Computed values

We ran GAM on a substitutional Hg impurity at the Ga site in trigonal Sr2RuGa6 (space group P-3) (1 in 18) (remark: doubtful: it includes the strain energy of another functional's geometry) and found that its substitution energy is 1.03 eV.
We ran HSE06 hybrid DFT on a substitutional Cu impurity at the Ni site in hexagonal ScNi2Al3 (space group P63/mmc) (1 in 16) (remark: doubtful: it includes the strain energy of another functional's geometry) and found that its substitution energy is 1.03 eV.
When a substitutional Na impurity at the Gd site in M-gadolinium orthotantalate (1 in 4) is calculated with r2SCAN meta-GGA, the substitution energy is 9.77 eV.
When a substitutional Pt impurity at the Au site in orthorhombic AuCu5Zn2 (space group Pbam) (1 in 4) is calculated with SevenNet-l3i5 (machine-learned potential), the substitution energy is -0.68 eV.
We ran r2SCAN meta-GGA on Sn substituting for Al in Au8Ag3Al2 (space group Cmmm) (1 in 4) and found that its substitution energy is 1.24 eV.
When a substitutional Zn impurity at the S site (site 2 of 3) in monoclinic HfS3 (hafnium trisulphide) (space group P21/m) (1 in 24) is calculated with HSE06+D3(BJ), the substitution energy is 1.25 eV.
We ran r2SCAN meta-GGA on Hf substituting for Zr in ZrMoAl6 (space group P4/mmm) (1 in 4) and found that its substitution energy is 0.29 eV.
We ran PET-MAD-S 1.6 (machine-learned potential) on Te substituting for S in 2H-TaS2 (space group P63/mmc) (1 in 16) (remark: doubtful: it includes the strain energy of another functional's geometry) and found that its substitution energy is 1.25 eV.